r²SCAN run on a-InGaZnO4 at a low density of 4.75 g/cm³, Zn atom (bonded to 4 O; 2.80 Å from the defect) at interstitial H (charge -1; as a hydroxyl; nearest metals In at 2.5 Å, Zn at 2.6 Å, In at 2.8 Å, Zn at 2.8 Å and Zn at 2.8 Å) (remark: not checked against measurements; a learned potential made the glass; metals trap two of the electrons, and in HSE06 such forms are almost never as stable as charge +1; includes a lasting rearrangement of the glass; without the cell's charged background, about 0.2 eV higher per unit of positive charge; with the core hole its sign may differ) finished: initial-state Zn 1s core-level binding energy shift relative to the Zn average in the defect-free film = 0.28 eV, initial-state Zn 1s core-level binding energy shift relative to the same atom in the defect-free structure = 0.11 eV
r²SCAN run on a-Ga-Zn-O (cation ratio Ga:Zn = 5:1), Zn atom (bonded to 5 O; to 4 O without the defect; 3.38 Å from the defect) at interstitial H (charge +1; as a hydroxyl; nearest metals Ga at 2.3 Å, Ga at 2.4 Å, Ga at 2.5 Å, Ga at 2.5 Å and Ga at 3.1 Å) (remark: not checked against measurements; a learned potential made the glass; without the cell's charged background, about 0.2 eV higher per unit of positive charge; with the core hole its sign may differ) finished: initial-state Zn 1s core-level binding energy shift relative to the Zn average in the defect-free film = -0.12 eV, initial-state Zn 1s core-level binding energy shift relative to the same atom in the defect-free structure = -0.40 eV
r²SCAN run on amorphous In-Ga-Zn oxide (In:Ga:Zn = 4:2:3), Zn atom (bonded to 5 O; 2.75 Å from the defect) at interstitial H (charge -1; as a hydroxyl; nearest metals Ga at 2.4 Å, Zn at 2.6 Å, Zn at 2.8 Å, In at 2.9 Å and Ga at 3.0 Å) (remark: not checked against measurements; a learned potential made the glass; metals trap two of the electrons, and in HSE06 such forms are almost never as stable as charge +1; without the cell's charged background, about 0.2 eV higher per unit of positive charge; with the core hole its sign may differ) finished: initial-state Zn 1s core-level binding energy shift relative to the Zn average in the defect-free film = 0.10 eV, initial-state Zn 1s core-level binding energy shift relative to the same atom in the defect-free structure = 0.32 eV
r²SCAN run on amorphous oxide with a metal composition of In:Ga:Zn = 5:1:6, Zn atom (bonded to 4 O; 2.53 Å from the defect) at interstitial H (charge +1; as a hydroxyl; nearest metals Zn at 2.4 Å, Zn at 2.5 Å, In at 2.5 Å, Zn at 2.5 Å and Ga at 2.6 Å) (remark: not checked against measurements; a learned potential made the glass; without the cell's charged background, about 0.2 eV higher per unit of positive charge; with the core hole its sign may differ) finished: initial-state Zn 1s core-level binding energy shift relative to the Zn average in the defect-free film = -0.13 eV, initial-state Zn 1s core-level binding energy shift relative to the same atom in the defect-free structure = 0.12 eV
r²SCAN run on amorphous In-Zn oxide (In:Zn = 1:5), Zn atom (bonded to 4 O; 3.89 Å from the defect) at an O vacancy holding one H (charge +1; as H on metal; the missing O was bonded to 4 Zn; nearest metals Zn at 2.0 Å, Zn at 2.1 Å, Zn at 2.2 Å, Zn at 2.6 Å and Zn at 3.6 Å) (remark: not checked against measurements; a learned potential made the glass; includes a lasting rearrangement of the glass; without the cell's charged background, about 0.2 eV higher per unit of positive charge; with the core hole its sign may differ) finished: initial-state Zn 1s core-level binding energy shift relative to the Zn average in the defect-free film = 0.13 eV, initial-state Zn 1s core-level binding energy shift relative to the same atom in the defect-free structure = -0.06 eV
r²SCAN run on a-In-Zn-O (cation ratio In:Zn = 1:3), Zn atom (bonded to 4 O; to 5 O without the defect; 3.18 Å from the defect) at interstitial H (charge -1; as H on metal; nearest metals Zn at 1.6 Å, Zn at 1.9 Å, In at 2.7 Å, Zn at 2.9 Å and Zn at 2.9 Å) (remark: not checked against measurements; a learned potential made the glass; usually not the lowest form at this charge; includes a lasting rearrangement of the glass; without the cell's charged background, about 0.2 eV higher per unit of positive charge; with the core hole its sign may differ) finished: initial-state Zn 1s core-level binding energy shift relative to the Zn average in the defect-free film = -0.20 eV, initial-state Zn 1s core-level binding energy shift relative to the same atom in the defect-free structure = 0.08 eV
r²SCAN run on amorphous oxide with a metal composition of In:Ga:Zn = 1:2:1, Zn atom (bonded to 5 O; 2.72 Å from the defect) at interstitial H (charge +1; as a hydroxyl; nearest metals Ga at 2.3 Å, Zn at 2.4 Å, Ga at 2.5 Å, Zn at 2.7 Å and Ga at 2.9 Å) (remark: not checked against measurements; a learned potential made the glass; without the cell's charged background, about 0.2 eV higher per unit of positive charge; with the core hole its sign may differ) finished: initial-state Zn 1s core-level binding energy shift relative to the Zn average in the defect-free film = -0.17 eV, initial-state Zn 1s core-level binding energy shift relative to the same atom in the defect-free structure = 0.39 eV
r²SCAN run on amorphous In-Ga-Zn oxide (In:Ga:Zn = 2:1:3), Zn atom (bonded to 4 O and 1 H; to 5 O without the defect; 1.80 Å from the defect) at an O vacancy holding one H (charge -1; as H on metal; the missing O was bonded to 1 In and 2 Zn; nearest metals Zn at 1.9 Å, Zn at 2.2 Å, In at 2.4 Å, In at 2.8 Å and Zn at 3.1 Å) (remark: not checked against measurements; a learned potential made the glass; it may ionize in a larger cell; metals trap two of the electrons, and in HSE06 such forms are almost never as stable as charge +1; without the cell's charged background, about 0.2 eV higher per unit of positive charge; with the core hole its sign may differ) finished: initial-state Zn 1s core-level binding energy shift relative to the Zn average in the defect-free film = -0.04 eV, initial-state Zn 1s core-level binding energy shift relative to the same atom in the defect-free structure = 0.50 eV
r²SCAN run on amorphous oxide with a metal composition of In:Ga:Zn = 2:2:1, Zn atom (bonded to 4 O; 3.48 Å from the defect) at interstitial H (charge -1; as H on metal; nearest metals In at 1.8 Å, Ga at 1.9 Å, Zn at 3.3 Å, In at 3.4 Å and In at 3.4 Å) (remark: not checked against measurements; a learned potential made the glass; usually not the lowest form at this charge; includes a lasting rearrangement of the glass; without the cell's charged background, about 0.2 eV higher per unit of positive charge; with the core hole its sign may differ) finished: initial-state Zn 1s core-level binding energy shift relative to the Zn average in the defect-free film = -0.55 eV, initial-state Zn 1s core-level binding energy shift relative to the same atom in the defect-free structure = 0.02 eV
r²SCAN run on amorphous In-Ga-Zn oxide (In:Ga:Zn = 1:1:2), Zn atom (bonded to 4 O; to 3 O without the defect; 3.30 Å from the defect) at an O vacancy (charge +2; the missing O was bonded to 2 Ga and 1 Zn; nearest metals Ga at 1.7 Å, Zn at 1.9 Å, Ga at 1.9 Å, Zn at 3.3 Å and In at 3.3 Å) (remark: not checked against measurements; a learned potential made the glass; the structure isn't a minimum in HSE06; includes a lasting rearrangement of the glass; without the cell's charged background, about 0.2 eV higher per unit of positive charge; with the core hole its sign may differ) finished: initial-state Zn 1s core-level binding energy shift relative to the Zn average in the defect-free film = 0.35 eV, initial-state Zn 1s core-level binding energy shift relative to the same atom in the defect-free structure = -0.45 eV
r²SCAN run on amorphous oxide with a metal composition of In:Ga:Zn = 1:3:6, Zn atom (bonded to 4 O; 2.76 Å from the defect) at interstitial H (charge -1; as H on metal; nearest metals Zn at 1.6 Å, Zn at 1.7 Å, Ga at 2.3 Å, Zn at 2.8 Å and In at 3.1 Å) (remark: not checked against measurements; a learned potential made the glass; usually not the lowest form at this charge; without the cell's charged background, about 0.2 eV higher per unit of positive charge; with the core hole its sign may differ) finished: initial-state Zn 1s core-level binding energy shift relative to the Zn average in the defect-free film = 0.00 eV, initial-state Zn 1s core-level binding energy shift relative to the same atom in the defect-free structure = -0.14 eV
r²SCAN run on amorphous oxide with a metal composition of In:Ga:Zn = 1:4:1, Zn atom (bonded to 4 O; 2.62 Å from the defect) at interstitial H (charge -1; as a hydroxyl; nearest metals Ga at 2.4 Å, Zn at 2.6 Å, In at 2.8 Å, In at 2.9 Å and Ga at 3.2 Å) (remark: not checked against measurements; a learned potential made the glass; metals trap two of the electrons, and in HSE06 such forms are almost never as stable as charge +1; without the cell's charged background, about 0.2 eV higher per unit of positive charge; with the core hole its sign may differ) finished: initial-state Zn 1s core-level binding energy shift relative to the Zn average in the defect-free film = 0.38 eV, initial-state Zn 1s core-level binding energy shift relative to the same atom in the defect-free structure = -0.08 eV
r²SCAN run on amorphous oxide with a metal composition of In:Ga:Zn = 2:1:1, Zn atom (bonded to 4 O; 3.69 Å from the defect) at interstitial H (charge -1; as H on metal; nearest metals In at 1.7 Å, Zn at 2.3 Å, Ga at 3.0 Å, In at 3.4 Å and In at 3.4 Å) (remark: not checked against measurements; a learned potential made the glass; usually not the lowest form at this charge; without the cell's charged background, about 0.2 eV higher per unit of positive charge; with the core hole its sign may differ) finished: initial-state Zn 1s core-level binding energy shift relative to the Zn average in the defect-free film = 0.08 eV, initial-state Zn 1s core-level binding energy shift relative to the same atom in the defect-free structure = -0.06 eV
r²SCAN run on a-Ga-Zn-O (cation ratio Ga:Zn = 1:1), Zn atom (bonded to 4 O; 3.05 Å from the defect) at interstitial H (charge -1; as H on metal; nearest metals Zn at 1.7 Å, Zn at 1.9 Å, Zn at 2.3 Å, Zn at 2.8 Å and Zn at 3.0 Å) (remark: not checked against measurements; a learned potential made the glass; usually not the lowest form at this charge; includes a lasting rearrangement of the glass; without the cell's charged background, about 0.2 eV higher per unit of positive charge; with the core hole its sign may differ) finished: initial-state Zn 1s core-level binding energy shift relative to the Zn average in the defect-free film = 0.31 eV, initial-state Zn 1s core-level binding energy shift relative to the same atom in the defect-free structure = 0.13 eV
r²SCAN run on amorphous Ga-Zn oxide (Ga:Zn = 2:1), Zn atom (bonded to 4 O; 2.70 Å from the defect) at an O vacancy holding two H (charge 0; as two H on metals; the missing O was bonded to 3 Ga; nearest metals Ga at 1.6 Å, Ga at 2.2 Å, Ga at 3.1 Å, Zn at 3.2 Å and Ga at 3.3 Å) (remark: not checked against measurements; a learned potential made the glass; with the core hole its sign may differ) finished: initial-state Zn 1s core-level binding energy shift relative to the Zn average in the defect-free film = 0.57 eV, initial-state Zn 1s core-level binding energy shift relative to the same atom in the defect-free structure = 0.24 eV
r²SCAN run on a-In-Zn-O (cation ratio In:Zn = 1:2), Zn atom (bonded to 4 O; 2.44 Å from the defect) at interstitial H (charge +1; as a hydroxyl; nearest metals Zn at 2.4 Å, Zn at 2.6 Å, Zn at 2.6 Å, In at 2.7 Å and In at 2.8 Å) (remark: not checked against measurements; a learned potential made the glass; without the cell's charged background, about 0.2 eV higher per unit of positive charge; with the core hole its sign may differ) finished: initial-state Zn 1s core-level binding energy shift relative to the Zn average in the defect-free film = 0.71 eV, initial-state Zn 1s core-level binding energy shift relative to the same atom in the defect-free structure = 0.08 eV
r²SCAN run on a-In-Zn-O (cation ratio In:Zn = 1:1), Zn atom (bonded to 4 O; 3.53 Å from the defect) at interstitial H (charge -1; as H on metal; nearest metals Zn at 1.7 Å, In at 1.9 Å, Zn at 2.5 Å, Zn at 3.2 Å and In at 3.3 Å) (remark: not checked against measurements; a learned potential made the glass; usually not the lowest form at this charge; without the cell's charged background, about 0.2 eV higher per unit of positive charge; with the core hole its sign may differ) finished: initial-state Zn 1s core-level binding energy shift relative to the Zn average in the defect-free film = 0.14 eV, initial-state Zn 1s core-level binding energy shift relative to the same atom in the defect-free structure = 0.07 eV
r²SCAN run on amorphous oxide with a metal composition of In:Ga:Zn = 2:1:2, Zn atom (neighbours O at 1.97, 2.03, 2.03 and 2.09 Å; nearest metal In at 2.90 Å; 2.15 Å from the defect) at an O vacancy (charge +2; the missing O was bonded to 1 Ga and 3 Zn; nearest metals Ga at 2.1 Å, Zn at 2.2 Å, Zn at 2.3 Å, Zn at 2.7 Å and Zn at 3.2 Å) (remark: not checked against measurements; a learned potential made the glass; includes a lasting rearrangement of the glass; without the cell's charged background, about 0.2 eV higher per unit of positive charge; with the core hole its sign may differ) finished: initial-state Zn 1s core-level binding energy shift relative to the Zn average in the defect-free film = 0.44 eV, initial-state Zn 1s core-level binding energy shift relative to the same atom in the defect-free structure = 0.56 eV
r²SCAN run on amorphous oxide with a metal composition of In:Ga:Zn = 1:3:2, Zn atom (bonded to 4 O; 3.66 Å from the defect) at an O vacancy holding one H (charge +1; as H on metal; the missing O was bonded to 1 In, 1 Ga and 1 Zn; nearest metals Zn at 1.8 Å, In at 2.2 Å, Ga at 2.7 Å, Zn at 3.3 Å and Zn at 3.7 Å) (remark: not checked against measurements; a learned potential made the glass; without the cell's charged background, about 0.2 eV higher per unit of positive charge; with the core hole its sign may differ) finished: initial-state Zn 1s core-level binding energy shift relative to the Zn average in the defect-free film = 0.44 eV, initial-state Zn 1s core-level binding energy shift relative to the same atom in the defect-free structure = 0.03 eV
r²SCAN run on amorphous oxide with a metal composition of In:Ga:Zn = 1:1:4, Zn atom (bonded to 4 O; 3.60 Å from the defect) at an O vacancy (charge +2; the missing O was bonded to 2 Ga and 1 Zn; nearest metals Zn at 2.6 Å, Ga at 3.0 Å, Zn at 3.1 Å, Ga at 3.1 Å and In at 3.1 Å) (remark: not checked against measurements; a learned potential made the glass; includes a lasting rearrangement of the glass; without the cell's charged background, about 0.2 eV higher per unit of positive charge; with the core hole its sign may differ) finished: initial-state Zn 1s core-level binding energy shift relative to the Zn average in the defect-free film = 0.44 eV, initial-state Zn 1s core-level binding energy shift relative to the same atom in the defect-free structure = -0.07 eV
r²SCAN run on a-Ga-Zn-O (cation ratio Ga:Zn = 1:5), Zn atom (bonded to 4 O; 4.00 Å from the defect) at interstitial H (charge -1; as H on metal; nearest metals Zn at 1.7 Å, Zn at 2.0 Å, Zn at 2.2 Å, Zn at 3.0 Å and Ga at 3.2 Å) (remark: not checked against measurements; a learned potential made the glass; usually not the lowest form at this charge; without the cell's charged background, about 0.2 eV higher per unit of positive charge; with the core hole its sign may differ) finished: initial-state Zn 1s core-level binding energy shift relative to the Zn average in the defect-free film = -0.39 eV, initial-state Zn 1s core-level binding energy shift relative to the same atom in the defect-free structure = 0.00 eV
r²SCAN run on amorphous oxide with a metal composition of In:Ga:Zn = 5:1:3, Zn atom (bonded to 5 O; 3.55 Å from the defect) at an O vacancy holding one H (charge -1; as H on metal; the missing O was bonded to 3 In and 1 Zn; nearest metals In at 1.9 Å, Zn at 2.3 Å, In at 2.3 Å, In at 2.5 Å and In at 3.7 Å) (remark: not checked against measurements; a learned potential made the glass; it may ionize in a larger cell; metals trap two of the electrons, and in HSE06 such forms are almost never as stable as charge +1; without the cell's charged background, about 0.2 eV higher per unit of positive charge; with the core hole its sign may differ) finished: initial-state Zn 1s core-level binding energy shift relative to the Zn average in the defect-free film = -0.64 eV, initial-state Zn 1s core-level binding energy shift relative to the same atom in the defect-free structure = -0.08 eV
r²SCAN run on amorphous oxide with a metal composition of In:Ga:Zn = 3:1:2, Zn atom (bonded to 4 O; 3.73 Å from the defect) at an O vacancy holding one H (charge -1; as H on metal; the missing O was bonded to 1 In, 1 Ga and 2 Zn; nearest metals Zn at 1.9 Å, Ga at 1.9 Å, Zn at 2.4 Å, In at 3.2 Å and Ga at 3.4 Å) (remark: not checked against measurements; a learned potential made the glass; it may ionize in a larger cell; metals trap two of the electrons, and in HSE06 such forms are almost never as stable as charge +1; without the cell's charged background, about 0.2 eV higher per unit of positive charge; with the core hole its sign may differ) finished: initial-state Zn 1s core-level binding energy shift relative to the Zn average in the defect-free film = -0.02 eV, initial-state Zn 1s core-level binding energy shift relative to the same atom in the defect-free structure = 0.25 eV
r²SCAN run on amorphous oxide with a metal composition of In:Ga:Zn = 4:1:1, Zn atom (bonded to 5 O; 3.37 Å from the defect) at interstitial H (charge +1; as a hydroxyl; nearest metals Zn at 2.4 Å, In at 2.5 Å, In at 2.6 Å, In at 2.7 Å and In at 2.7 Å) (remark: not checked against measurements; a learned potential made the glass; without the cell's charged background, about 0.2 eV higher per unit of positive charge; with the core hole its sign may differ) finished: initial-state Zn 1s core-level binding energy shift relative to the Zn average in the defect-free film = 0.43 eV, initial-state Zn 1s core-level binding energy shift relative to the same atom in the defect-free structure = -0.08 eV